Computed values

crystal; symmetry; system; method; remark; result
RhSi; Pnma, #62; suspended 0.84 nm diameter [001]-oriented nanowire, 26 atoms per repeat, as Rh13Si13, 300 K, current along the wire; RPBE on rescaled r²SCAN geometries; "not checked against measurements; partly reconstructed from the ideal cut"; "ballistic conductance G_b 3.98 G₀; Sharvin conductance per unit area 0.542 ×10¹⁵ S/m²; conductance per unit cross section relative to bulk in the ballistic limit 2.38; conductivity relative to bulk at the same constant relaxation time 1.80"
Al3Ru2; I4/mmm, #139; suspended 0.44 nm diameter [110]-oriented nanowire, 5 atoms per repeat, as Al3Ru2, 300 K, current along the wire; RPBE on rescaled r²SCAN geometries; "not checked against measurements; functionals differ widely on its moments; its moments gain little, and may vanish with more k-points"; "ballistic-limit conductance (chemical potential shift Δμ = -0.2 eV) 2.38 G₀; ballistic-limit conductance (chemical potential shift Δμ = -0.1 eV) 1.43 G₀; ballistic-limit conductance (chemical potential shift Δμ = +0.1 eV) 1.50 G₀; ballistic-limit conductance (chemical potential shift Δμ = +0.2 eV) 1.44 G₀"
Ta; Im-3m, #229; suspended 2.04 nm diameter [100]-oriented nanowire, 60 atoms per repeat, 300 K, current along the wire; RPBE on rescaled r²SCAN geometries; not checked against measurements; "ballistic conductance G_b 54.4 G₀; Sharvin conductance per unit area 1.26 ×10¹⁵ S/m²; conductance per unit cross section relative to bulk in the ballistic limit 0.724; conductivity relative to bulk at the same constant relaxation time 0.548"
Ir; Fm-3m, #225; suspended 2.15 nm diameter [110]-oriented nanowire, 69 atoms per repeat, 300 K, current along the wire; RPBE on rescaled r²SCAN geometries; not checked against measurements; "ballistic conductance G_b 70.3 G₀; Sharvin conductance per unit area 1.48 ×10¹⁵ S/m²; conductance per unit cross section relative to bulk in the ballistic limit 0.741; conductivity relative to bulk at the same constant relaxation time 0.465"